{"formula": "BaRh5Ge3", "sg": "No. 63", "xc": "r2SCAN", "magnetization M [μ_B/atom]": 0.00}
{"formula": "Y2Co2GeC", "sg": "No. 71", "xc": "r2SCAN", "atomic volume [Å³/atom]": 16.8}
{"formula": "Ti2Ru4GaAs", "sg": "No. 123", "xc": "r2SCAN", "atomic volume [Å³/atom]": 13.8}
{"formula": "Ti4FeGe3", "sg": "No. 140", "xc": "PBEsol", "E_f [eV atom⁻¹]": -0.66}
{"formula": "NiCrO4", "sg": "No. 63", "xc": "r2SCAN", "calculated minimum vertical gap between the valence and conduction bands [eV]": 1.71}
{"formula": "Cs2Co2O5", "sg": "No. 12", "xc": "r2SCAN+U", "maximum on-site magnetic moment [μB]": 2.83, "net magnetization [T]": 0.00, "magnetic energy difference ΔE = E_other − EFM (lowest-energy other order) [meV per magnetic atom]": -158}
{"formula": "Na2AgTaTe4", "sg": "P-42m", "xc": "r2SCAN+rVV10", "atomic volume [Å³/atom]": 44.2}
{"formula": "(H3O)KSO4", "sg": "Cc", "xc": "r2SCAN+rVV10", "atomic volume [Å³/atom]": 11.7}
{"formula": "CsLiWBr6", "sg": "No. 47", "xc": "r2SCAN+rVV10", "E_f [eV atom⁻¹]": -1.02}
{"formula": "NaOH·4H2O", "sg": "No. 38", "xc": "r2SCAN+rVV10", "magnetization M [μ_B/atom]": 0.00}
{"formula": "GdIrPb", "sg": "No. 189", "xc": "r2SCAN", "maximum on-site magnetic moment [μB]": 7.08, "net magnetization [T]": 1.25, "Fermi-level spin polarization magnitude [%]": 21, "magnetic energy difference ΔE = E_other − EFM (lowest-energy other order) [meV per magnetic atom]": 0.0}
{"formula": "RbNiF4", "sg": "No. 51", "xc": "r2SCAN+U", "E_f [eV atom⁻¹]": -2.34}